Computed values

According to r²SCAN, Sr<sub>3</sub>Ga<sub>2</sub>ZrO<sub>8</sub> (space group P-3m1) has an O 2p PDOS per atom integrated over occupied states of 5.1 and an O 2p-band center vs. VBM (occupied states) of -1.92 eV.

At the r²SCAN level, Nd<sub>3</sub>SbO<sub>7</sub> (space group Cmcm) shows an energy separation ΔE to the next valence band of 0.06 eV.

At the r²SCAN level, CaIn(BO3)2 (space group R-3) shows a reflection dip wavelength λ<sub>dip</sub> of 510 nm and a reflectance at the dip of 4 %.

According to r²SCAN+rVV10, CsRbNpS<sub>3</sub> (space group C2/c) has a Np 5f-band center vs. VBM (occupied states) of -0.76 eV, a S 3p PDOS per atom integrated over occupied states of 4.7 and a S 3p-band center vs. VBM (occupied states) of -1.76 eV.